Computed values

Crystal & System & Method & Mean distance from C to 3 B neighbours (for the defect's C, 96-site cell, one k-point) [Å] \\
\hline
cubic BN & substitutional C on the N site complexed with substitutional S on the N site, defect charge +1, Cs point symmetry & HSE06 at r2SCAN's lattice & 1.573 \\